Calculated properties

| Formula | Symmetry | System | Functional | Remark | Mean electron effective mass [m_e] |
|---|---|---|---|---|---|
| BeRb4AsP | P1 | - | MS1 | - | 0.32 |
| GaBr2 | Cm | constrained to the GaI2 lattice | rev-vdW-DF2 | doubtful | 2.50 |
| GeSi2O6 | C222 | biaxially strained by -1.6% in the (001) plane | PBEsol | - | 0.54 |
| AuS2Cl | C222_1 | -1% [100] uniaxial strain | r2SCAN+D3(BJ) | - | 0.41 |
| PbCs2Br4 | C2/m | - | r2SCAN | doubtful | 0.68 |
| SnGeO3 | R-3 | +2% uniaxial strain along [11-20] | r2SCAN+rVV10 | doubtful | 0.86 |
| C6H8Cl2N2Pt | P2/c | - | PBEsol | - | 1.59 |
| MgNa4Si2Se6 | C2 | -3% [100] uniaxial strain | r2SCAN | - | 0.74 |
| SrNiSb2O6 | R3 | on the lattice of SrPdSb2O6 | r2SCAN | doubtful | 2.83 |
| ordered Rb2K0.5Na0.5Sb | P-6m2 | - | r2SCAN | - | 0.15 |
| C16H4F10N4 | P-1 | 2 GPa | r2SCAN+rVV10 | - | 2.37 |
| SrO6Br2 | C2/c | constrained to the BaO6Br2 lattice | r2SCAN | doubtful: two programs disagree under PBEsol | 1.46 |